DFT results

1. PbSn2ZnSe4 (P4mm): r²SCAN ΔH_f -0.4 eV atom⁻¹
2. tantalum phosphide (Fm-3m): N12-SX density of states within about 0.2 eV of the Fermi energy 0.541 states/eV per atom, mean Fermi velocity ⟨v_F⟩ 9.166 10⁵ m/s, ΔE (vs. I41md phase) 625.9 meV/atom
3. MgLaAgSi2 (I-4m2): PET-MAD-S 1.6 (machine-learned potential) average volume per atom 20 Å3/atom
4. Mo2Cu3 (P4/nmm): PET-OMat-S (machine-learned potential) average volume per atom 13 Å3/atom
5. Hf2TiPd2Ni2Sb4 (Pm): GGA-PBEsol average volume per atom 19 Å3/atom
6. CdZn2STe2 (C222), -2% isotropic strain within the (001) plane: r²SCAN average volume per atom 24 Å3/atom
7. CaMgPH (R-3m), +1% isotropic strain within the (0001) plane: HLE17 direction-averaged hole mass m_h (harmonic mean) 0.589 m0
8. VMnFeGa (F-43m): GGA-PBEsol density of states within about 0.2 eV of the Fermi energy 0.695 states/eV per atom, mean Fermi velocity ⟨v_F⟩ 1.938 10⁵ m/s, near-E_F spin polarization -81.07 %, G_VRH 117.4 GPa, E_Hill 301.9 GPa, elastic stiffness coefficient c11 352.2 GPa
9. gallium vanadate (Cmcm), uniaxial [100] strain of -1.5%: TASK calculated band gap 4.0 eV
10. Ba2BiNbO6 (P-1): GGA-PBEsol effective mass of electrons 0.48 m0
11. C14H12Cl6Si2 (P-1), under 0.5 GPa pressure: DFT-LDA (remark: doubtful) effective mass of electrons 2.08 m0
12. ordered TaSe0.25S2.75 (Pm), -1% isotropic strain within the (010) plane: SG4 (remark: doubtful: the gap is so narrow that the bands may be crossed or inverted) calculated band gap 0.0 eV